Computed values

CH₃C(CH₃)O* + O* → CH₃C(CH₂)O* + OH* on W(110) by harmonic transition-state theory on optB88-vdW//rev-vdW-DF2 (remark: the same calculation in rev-vdW-DF2 missed its lab check on barriers) -> lg(k_f/s⁻¹) at 200 °C, site-normalised, unit coverages -1.3, lg(k_f/s⁻¹) at 300 °C, site-normalised, unit coverages 1.1, lg(k_f/s⁻¹) at 400 °C, site-normalised, unit coverages 2.8, log10 of the reverse rate coefficient in s⁻¹ per surface site at 300 °C, for unit coverages of the reacting species 7.1